Compound	Space group	Case	Theory	mh* (harmonic average over directions) [m₀]	Average of the two in-plane principal stresses (tension taken as positive) [GPa]
hexagonal Sc2GaAlO6	P-6m2	-3.6% (0001) biaxial strain, out-of-plane dimension fixed	PBEsol	1.176	-20.56